| Formula | System | Functional | Quadrupole coupling eQVzz/h of ⁷³Ge [MHz] | Field-gradient asymmetry η | Net spin on the atom (in its Voronoi cell) [electrons] | Net s spin on the atom (in its PAW sphere) [electrons] | Net p spin on the atom (in its PAW sphere) [electrons] |
|---|---|---|---|---|---|---|---|
| argutite (GeO2) | ruthenium dopant on a germanium site, charge 0, spin 1, about D2h symmetry, nucleus: Ge with 6 O at 1.88 to 1.91 Å, 3.44 Å from the atom with the most spin, mean of 4 alike | HSE06 | 15.6 | 0.38 | -0.001 | -0.001 | -0.001 |